HSEsol run on FeO6OsSr [P312, trigonal] (remark: doubtful) finished: maximum local spin moment = 2.372 Bohr magnetons
r2SCAN meta-GGA run on A15 triniobium aluminide, Rh atom occupying an Al lattice site (Rh_{Al}), 1 in 8 finished: unit-cell edge length a = 5.177 angstrom, mean distance between the dopant and its 12 nearest neighbours = 2.892 angstrom, volume change per atom = -0.357 %